compound & system & functional & remark & result \\
\hline
α-cristobalite SiO$_{2}$(101) surface with 4.9 single silanols/nm² & etch step (*O)SnF3 + HCl(g) → *OH + SnClF3(g) (HCl breaking the last Sn-O back bond; once the site has reacted with 2 HF; Sn in place of the reacting Si atom; the site also has a dative bond to *OH), 1.63 nm² cell & HSE06-D3(BJ)//r2SCAN+rVV10 with a ωB97M-V cluster correction & r2SCAN+rVV10 missed its lab check on barriers; the products lie above the transition state; the saddle covers only part of the step & activation barrier (from the adsorbed state) 0.89 eV; transition-state energy (relative to the separated reactants) 0.52 eV; overall barrier (largest rise from any state to a later one, desorption included) 1.16 eV \\
otherwise H-covered Si(110) & reaction Si3H8(g) → Si3H7* + H* (dissociative adsorption) at two bonded surface atoms (bare Si and bare Si), 1.25 nm² cell & HSE06-D3(BJ)//r2SCAN+rVV10 with a CCSD(T) cluster correction & r2SCAN+rVV10 missed its lab check on barriers & activation barrier (from the adsorbed state) 0.51 eV; transition-state energy (relative to the separated reactants) -0.14 eV; reverse barrier 2.45 eV; overall barrier (largest rise from any state to a later one) 0.51 eV \\